First-principles data

| Compound | Space group | System | Functional | Remark | Density of states within about 0.4 eV of the Fermi level [states/eV per atom] |
|---|---|---|---|---|---|
| strontium zinc nitride Sr3ZnN | R-3m | Ni dopant on a Zn site, 1 in 7 | HSE06 | - | 0.538 |
| calcium tin hydride Ca5Sn3H | Fmmm | Cd dopant on a Ca site (4-fold site), 1 in 20 | r2SCAN | - | 0.374 |
| Sr4Pt3Ga intermetallic | Pmm2 | - | PBEsol | - | 0.455 |
| Hf2CSn | R-3m | neutral C vacancy, 28-atom cell | HSE06 | doubtful: the average over energy may be far from the value at the Fermi level itself, and can even change the other way | 0.349 |